{"compound": "Rh₂NiInC", "space_group": "P4/mmm", "method": "DFT (r2SCAN)", "density of electronic states g(E) within roughly 0.4 eV on either side of the Fermi level [states/eV per atom]": 0.557, "G_H [GPa]": 61.95, "aggregate Young's modulus Y (VRH) [GPa]": 170.1, "c11 [GPa]": 357.7, "c12 [GPa]": 173.2, "c13 [GPa]": 160.7}
{"compound": "CaTi2Ir3", "space_group": "P4/mmm", "system": "neutral Ca vacancy, 54-atom cell", "method": "r2SCAN+SOC", "density of electronic states g(E) within roughly 0.4 eV on either side of the Fermi level [states/eV per atom]": 0.500}
{"compound": "CuRh₂O₄", "space_group": "I4₁/amd", "system": "Cl_O defect, 1 of 16 replaced", "method": "DFT (r2SCAN)", "density of electronic states g(E) within roughly 0.4 eV on either side of the Fermi level [states/eV per atom]": 0.552, "electron spin polarization in an energy window around E_F [%]": -37.06, "cell spin magnetic moment [μ_B]": 2.984, "largest on-site spin moment [μ_B]": 0.389}
{"compound": "Hf₂Nb₂VC₅", "space_group": "R3̄m", "system": "Vac_V (q = 0) defect, 40 atoms/cell", "method": "mBEEF", "density of electronic states g(E) within roughly 0.4 eV on either side of the Fermi level [states/eV per atom]": 0.257}
{"compound": "Mo12IrNiAl2", "space_group": "Pmm2", "system": "neutral N interstitial, 32-atom cell", "method": "hybrid DFT (HSE06)", "density of electronic states g(E) within roughly 0.4 eV on either side of the Fermi level [states/eV per atom]": 0.543}
{"compound": "LaPdAl₁₁", "space_group": "P1̄", "system": "Oᵢ (q = 0) defect, 26 atoms/cell", "method": "OFR2", "density of electronic states g(E) within roughly 0.4 eV on either side of the Fermi level [states/eV per atom]": 0.383}
{"compound": "Ag2TcI6", "space_group": "R-3", "system": "neutral Li interstitial, 36-atom cell", "method": "hybrid DFT (HSE06)", "density of electronic states g(E) within roughly 0.4 eV on either side of the Fermi level [states/eV per atom]": 0.568}
{"compound": "FePd₉Ag₂", "space_group": "P4/mmm", "system": "Fe_Ag (q = 0) defect, 24 atoms/cell", "method": "r2SCAN+rVV10", "density of electronic states g(E) within roughly 0.4 eV on either side of the Fermi level [states/eV per atom]": 0.810, "electron spin polarization in an energy window around E_F [%]": -32.29, "cell spin magnetic moment [μ_B]": 15.18, "largest on-site spin moment [μ_B]": 3.614}
{"compound": "Fe3O4", "space_group": "Amm2", "method": "hybrid DFT (HSE06)", "density of electronic states g(E) within roughly 0.4 eV on either side of the Fermi level [states/eV per atom]": 0.148, "largest on-site spin moment [μ_B]": 3.972, "measured": "Fe3O4 (Fd-3m): ordered moment = 3.6 μB (single crystal, for Fe, 298 K, B (octahedral) site, possibly 1.2% Ti, room temperature uncertain)"}
{"compound": "SrGa₆", "space_group": "P4/mmm", "method": "PBEsol+D3", "density of electronic states g(E) within roughly 0.4 eV on either side of the Fermi level [states/eV per atom]": 0.306}
{"compound": "Sn2GeSi", "space_group": "Pm", "system": "neutral Sn interstitial, 24-atom cell", "method": "DFT (LDA)", "density of electronic states g(E) within roughly 0.4 eV on either side of the Fermi level [states/eV per atom]": 0.194}
{"compound": "Ti₂NbCo₆Al₃", "space_group": "Pmm2", "system": "Mg_Ti defect (next to 4 Al and 8 Co), 1 of 8 replaced", "method": "GAM", "density of electronic states g(E) within roughly 0.4 eV on either side of the Fermi level [states/eV per atom]": 0.757}
{"compound": "Hf₃PTe₃", "space_group": "P2₁/m", "method": "hybrid DFT (HSE06)", "density of electronic states g(E) within roughly 0.4 eV on either side of the Fermi level [states/eV per atom]": 0.296}
{"compound": "Ca₃Pt₂In₃", "space_group": "P31m", "method": "BLYP", "density of electronic states g(E) within roughly 0.4 eV on either side of the Fermi level [states/eV per atom]": 0.557}
{"compound": "Sc₂VNi₉", "space_group": "P4/mmm", "system": "Zr_V defect, 1 of 4 replaced", "method": "GAM", "density of electronic states g(E) within roughly 0.4 eV on either side of the Fermi level [states/eV per atom]": 0.784}
{"compound": "Nb3Au2", "space_group": "I4/mmm", "method": "hybrid DFT (HSE06)", "density of electronic states g(E) within roughly 0.4 eV on either side of the Fermi level [states/eV per atom]": 0.500}